When Ge3Si2C in No. 119 (+0.5% biaxial strain in the (001) plane) is calculated with r²SCAN, the unit-cell parameter a is 3.715 Å, the cell length c is 15.76 Å, the crystal density is 4.367 g cm⁻³, the mean NN distance is 2.244 Å, the d_min(C–first shell) is 2.144 Å and the maximum distance from C to its first-shell neighbors is 2.144 Å.
We ran HSE06+D3 on H2HgF4 in No. 12 (at 6 GPa) and found that its unit-cell parameter a is 9.365 Å and its crystal density is 6.542 g cm⁻³.